{"compound": "bare Mo(110) versus amorphous HfO2 with 6.7 F per nm²", "system": "initial uptake of MoF6 with no inhibitor, precursor at 10 Pa", "method": "transition-state theory on optB88-vdW//r²SCAN+rVV10 (no better than guessing on published processes)", "remark": "r2SCAN+rVV10 missed its lab check on sticking probabilities; first steps on ideal surfaces, not a film's selectivity; one patch of a glass that a learned potential made; the slab has a lower form; this approach missed its lab check on selectivity; uptake on Mo(110) may be too high", "log10 of the uptake rate on Mo(110) over that on fluorinated HfO2 (250 °C)": 0.0}